Computed values

Q: What does ωB97M-V//r2SCAN+rVV10 with a CCSD(T) cluster correction give for the reaction O-H* + SiH4 → O-SiH3* + H2 (first ligand exchange) on amorphous SiO<sub>2</sub> with 4.1 OH/nm² (periodic surface cell, 1.45 nm²) (remark: not checked against measurements; one patch of a glass that a learned potential made)?
A: The adsorption energy before reaction (negative if bound) is -0.36 eV, the reaction energy (from the separated reactants to the separated products) is -0.88 eV, the reaction energy (from the separated reactants to the adsorbed products, before desorption) is -0.91 eV and the desorption energy of the gaseous product is 0.04 eV.

Task: estimate the r2SCAN+rVV10 result for the reaction Si2H6(g) → Si2H5* + H* (dissociative adsorption) at the two atoms of one dimer (bare Si and bare Si) on adsorbate-free Si(001)-(2×1) strained biaxially by −3.0% in the surface plane (periodic surface cell, 2.22 nm²) (remark: not checked against measurements).
Answer: adsorption energy before reaction (negative if bound) -0.62 eV and reaction energy (from the separated reactants to the product) -2.53 eV